surface reaction SiH3F_ads → SiH2F_ads + H_ads on single-crystal Mo(111) | harmonic transition-state theory on r2SCAN+rVV10//rev-vdW-DF2 (remark: the same calculation in rev-vdW-DF2 missed its lab check on barriers; it probably has a faster way to split) | 200 °C forward rate constant, log10(k/s⁻¹) 12.6 | 300 °C forward rate constant, log10(k/s⁻¹) 12.7 | 400 °C forward rate constant, log10(k/s⁻¹) 12.7 | log10 of the reverse rate coefficient in s⁻¹ per surface site at 300 °C, for unit coverages of the reacting species -2.7 | log10 of the fraction of gas-phase collisions with the surface that lead to reaction at 300 °C 0.0
surface reaction CH2CHCHCH2O_ads → CH2CHCHCH2_ads + O_ads on single-crystal Ru(0001) | harmonic transition-state theory on optB88-vdW//rev-vdW-DF2 (remark: the same calculation in rev-vdW-DF2 missed its lab check on barriers) | 200 °C forward rate constant, log10(k/s⁻¹) 7.1 | 300 °C forward rate constant, log10(k/s⁻¹) 8.2 | 400 °C forward rate constant, log10(k/s⁻¹) 9.0 | log10 of the reverse rate coefficient in s⁻¹ per surface site at 300 °C, for unit coverages of the reacting species -0.6
CCN(ads) → CN(ads) + C(ads) on Rh(111) | harmonic transition-state theory on optB88-vdW//rev-vdW-DF2 (remark: the same calculation in rev-vdW-DF2 missed its lab check on barriers) | 200 °C forward rate constant, log10(k/s⁻¹) -0.8 | 300 °C forward rate constant, log10(k/s⁻¹) 1.5 | 400 °C forward rate constant, log10(k/s⁻¹) 3.2 | log10 of the reverse rate coefficient in s⁻¹ per surface site at 300 °C, for unit coverages of the reacting species 1.9
surface reaction CH3C(CH)CH3_ads → CH3C(C)CH3_ads + H_ads on single-crystal Ir(111) | harmonic transition-state theory on rev-vdW-DF2 (remark: this method missed its lab check on barriers) | 200 °C forward rate constant, log10(k/s⁻¹) 13.0 | 300 °C forward rate constant, log10(k/s⁻¹) 13.1 | 400 °C forward rate constant, log10(k/s⁻¹) 13.1 | log10 of the reverse rate coefficient in s⁻¹ per surface site at 300 °C, for unit coverages of the reacting species 6.6